Crystal & Space group & System & Method & Result & experiment \\
\hline
Fe$_{3}$Lu$_{2}$Si & R$\bar{3}$m & - & r²SCAN & largest atomic moment 2.42 μB; magnetisation 0.00 T; size of the spin polarisation at Fermi level 0.0 %; lead of parallel spins over the best other order -64 meV per magnetic atom & - \\
InYRa$_{2}$O$_{5}$ & P4/nmm & - & HSE06 & calculated least direct gap 3.24 eV & - \\
NaTlZn2F6 & Pmc21 & - & r²SCAN & magnetic moment 0.0 μB per atom & - \\
Fe$_{2}$OBr$_{4}$ & P$\bar{1}$ & - & r2SCAN+U+rVV10 & largest atomic moment 3.50 μB; magnetisation 0.00 T; lead of parallel spins over the best other order -199 meV per magnetic atom & - \\
ZrNF & Pmmn & - & HSE06 & calculated band gap 3.1 eV & - \\
ReLiO$_{4}$ & R3m & - & PBE & formation energy -1.9 eV per atom & ReLiO4 (phase not stated): formation enthalpy = -253.4 kcal/mol (298 K) \\
RuTa$_{2}$B$_{2}$ & P4/mnc & - & PBE & bulk modulus 290 GPa & - \\
Fr2GeF6 & Fm-3m & - & r2SCAN+rVV10 & volume 21 Å³ per atom & - \\
TaRuNa$_{2}$O$_{6}$ & P2$_{1}$/c & - & HSE06 & calculated band gap 1.3 eV & - \\
BaGaPbH & P3m1 & - & HSE06 & density 6.84 g/cm³; energy above competing phases 17 meV/atom & - \\
C15b-type InCu$_{4}$Yb & - & - & PBE & magnetic moment 0.0 μB per atom & - \\
ZnSi$_{4}$P$_{4}$Br$_{2}$ & R$\bar{3}$m & - & r²SCAN & density 3.07 g/cm³; energy above competing phases 44 meV/atom; cohesive energy 3.68 eV/atom & - \\
CrSrO$_{2}$ & Cmcm & - & r²SCAN & volume 15 Å³ per atom & - \\
RhNaSb & P4/nmm & - & r²SCAN & density 6.16 g/cm³; cohesive energy 3.53 eV/atom; states at Fermi level 0.62 per eV per atom & - \\
VFe$_{3}$O$_{6}$ & Pna2$_{1}$ & - & r2SCAN+U & density 4.89 g/cm³ & - \\
SnRu$_{4}$MnMo$_{2}$ & P4/mmm & - & r²SCAN & density 10.71 g/cm³; cohesive energy 5.41 eV/atom; states at Fermi level 0.75 per eV per atom & - \\
Mn$_{2}$SiO$_{4}$ & Fddd & - & HSE06 & calculated band gap 3.6 eV & - \\
PbCl2·2H2O & P1 & no spin & r2SCAN+rVV10 & formation energy -1.2 eV per atom & - \\
MnCuNaS$_{2}$ & P3m1 & - & a test of r2SCAN's magnetic order (no splitting calculated) & mean altermagnetic splitting in HSE06 0.000 eV & - \\
Li8MgGe & R-3m & no spin & PBE & volume 18 Å³ per atom & - \\
PaTaO5 & C2/c & - & r2SCAN+rVV10 & density 8.28 g/cm³; cohesive energy 7.72 eV/atom & - \\
Bi$_{2}$MnMgBa & P$\bar{3}$m1 & - & r²SCAN & largest atomic moment 4.39 μB; magnetisation 0.00 T; lead of parallel spins over the best other order -157 meV per magnetic atom & - \\
MnSb$_{2}$Te$_{4}$ & R$\bar{3}$m & - & PBE & volume 32 Å³ per atom & - \\
monoclinic TcO$_{2}$ & - & - & r2SCAN+rVV10 & density 6.74 g/cm³; cohesive energy 5.83 eV/atom & density = 6.9 g/cm³ \\